DFT results

Task: estimate the HSE06 result for K2HfBr6 in I4/m.
Answer: calculated direct band gap 4.44 eV

Q: What does r2SCAN+U give for MgCoF6 in P-31c?
A: The crystallographic density D_x is 3.80 g/cm^3 and the energy above the lowest-energy combination of other phases is 12 meV atom⁻¹.

Q: What does r2SCAN+rVV10 give for NaNi2S2 in I4/mmm?
A: The enthalpy of formation is -0.64 eV per atom.

Task: estimate the r2SCAN+rVV10 result for NbICl in P-1.
Answer: net magnetic moment μ 0.00 Bohr magnetons per atom

Task: estimate the r2SCAN+rVV10 result for RbAlF4 in Cmcm.
Answer: enthalpy of formation -3.67 eV per atom

Task: estimate the r²SCAN result for HfIrBe in P-62m.
Answer: enthalpy of formation -0.89 eV per atom

Q: What does r²SCAN give for HfMnSi in P-62m?
A: The energy above the lowest-energy combination of other phases is 5 meV atom⁻¹ and the D(E_F) is 0.35 per eV per atom.

Q: What does r2SCAN+U, from the elastic constants give for FeAl3O6 in R3?
A: The polycrystalline P-wave velocity V_P is 9.96 km s⁻¹, the transverse elastic wave velocity v_t of the polycrystalline material is 5.67 km s⁻¹ and the Debye characteristic temperature from elastic data is 902 K.

Task: estimate the r2SCAN+U result for Mn2Nb2O9 in P1.
Answer: V/N 11.1 Å3/atom

Q: What does r²SCAN give for Sr3Er4O9 in R3?
A: The crystallographic density D_x is 7.13 g/cm^3 and the energy above the lowest-energy combination of other phases is 57 meV atom⁻¹.

Task: estimate the HSE06 result for CuInP2S6 in P31c.
Answer: calculated VBM–CBM gap 2.48 eV

Task: estimate the r²SCAN result for Mg2Ir2Sn in P4/mbm.
Answer: enthalpy of formation -0.21 eV per atom

Q: What does r2SCAN+rVV10 give for MnRhAs in P-62m?
A: The enthalpy of formation is -0.53 eV per atom.

Task: estimate the PBE result for Gd2CSe in P63mc.
Answer: net magnetic moment μ 0.00 Bohr magnetons per atom

Task: estimate the r²SCAN result for ThMnFe in Imma.
Answer: V/N 18.4 Å3/atom

Task: estimate the r²SCAN result for ScCoC2 in P4/nmm.
Answer: V/N 10.0 Å3/atom